- gallium zinc oxide (amorphous, 5 Ga per 1 Zn), Ga atom (neighbours O at 1.78, 1.79 and 1.83 Å; H at 1.70 Å; nearest metal Ga at 2.90 Å; 1.7 Å from the defect) at an O vacancy holding one H (charge +1; as H on metal; the missing O was bonded to 2 Ga and 1 Zn; nearest metals Ga at 2.0 Å, Ga at 2.0 Å, Zn at 2.6 Å, Ga at 3.1 Å and Ga at 3.3 Å): LAK on r2SCAN geometries (remark: such values missed their lab check; a learned potential made the glass) quadrupole coupling C_Q of ⁷¹Ga 23.6 MHz, field-gradient asymmetry η 0.20
- am-Ga2O3, Ga atom (bonded to 5 O; 2.91 Å from the defect) at an O vacancy with one H 2.9 Å away (charge -1; as H on metal; the missing O was bonded to 3 Ga; the metals nearest to the vacant site are Ga at 1.3 Å, Ga at 1.6 Å, Ga at 2.6 Å, Ga at 3.5 Å and Ga at 3.5 Å): HSE06 on r2SCAN geometries (remark: such values missed their lab check; a learned potential made the glass; metals trap two of the electrons) quadrupole coupling C_Q of ⁷¹Ga 20.4 MHz
- amorphous In-Ga oxide (In:Ga = 1:5), Ga atom (bonded to 4 O at 1.81 to 1.92 Å), defect-free, quenched sample 7: HSE06 on r2SCAN geometries (remark: such values missed their lab check; a learned potential made the glass) quadrupole coupling C_Q of ⁷¹Ga 18.2 MHz
- indium gallium oxide (amorphous, 1 In per 2 Ga), Ga atom (bonded to 5 O; 3.92 Å from the defect) at an O vacancy (charge 0; the missing O was bonded to 2 In and 1 Ga; nearest metals In at 1.8 Å, Ga at 1.8 Å, In at 2.5 Å, Ga at 3.6 Å and Ga at 3.6 Å): HSE06 on r2SCAN geometries (remark: such values missed their lab check; a learned potential made the glass) quadrupole coupling C_Q of ⁷¹Ga 17.1 MHz